## trigonal Ga₃PAs₂ (P3m1), +0.5% uniaxial strain along [0001]
r²SCAN results
a: 3.951 Å
c lattice constant: 9.741 Å
mass per unit volume: 4.917 g/cm³
average distance from each atom to its closest neighbor: 2.407 Å
shortest As–X distance (X in the first shell): 2.434 Å
distance from As to its farthest first-shell neighbor: 2.461 Å

## monoclinic ordered Ta₀.₅Nb₀.₅Pd₅ (C2/m)
r²SCAN results
remark: without LO-TO splitting
highest phonon wavenumber at q = 0 (without LO–TO splitting): 224 cm⁻¹

## orthorhombic TaMoSi (Cmcm)
r²SCAN results
enthalpy of formation: -0.36 eV/atom

## tetragonal ZnScSe₂ (P4/mmm)
MS1 results
volume: 20.5 Å³ per atom

## GaAl4N2P3 (I-4m2), -1.6% biaxial strain in the (001) plane
TPSS results
calculated E_gap: 0.00 eV

## tetragonal Y₃Fe₂In (P4/mmm)
PET-OMat-S (machine-learned potential) results
enthalpy of formation: -0.06 eV/atom

## rhombohedral ordered AlSb₀.₇₅As₀.₂₅ (R-3m)
PET-OMAD-S (machine-learned potential) results
enthalpy of formation: -0.03 eV/atom

## Sc2RhZn (P4/mmm)
r²SCAN results
phonon-limited resistivity along the c axis at 300 K: 13.94 μΩ·cm
electron-phonon coupling parameter: 0.303
electron mean free path λ (300 K): 9.048 nm

## SrK2S2 (P-3m1)
RPA@r²SCAN results
enthalpy of formation: -1.70 eV/atom

## monoclinic Cu₂HgSiSeTe₃ (Cm)
BEEF-vdW results
enthalpy of formation: -0.11 eV/atom

## 1T-hafnium disulfide (P-3m1)
r²SCAN+D3(BJ) results
volume: 22.4 Å³ per atom

## La2InN (P63/mmc)
HSE03 results
mean density of states in a window of roughly ±0.2 eV centred on EF: 1.003 states/eV per atom